First-principles data

We ran GGA-PBEsol on CuLa6Ni3 in Amm2 (remark: doubtful: the cell and its end members may not have kept one structure) and found that its E_mix (ref. La3Cu2 and La3Ni2, both I4/mmm) is 3.468 meV atom⁻¹.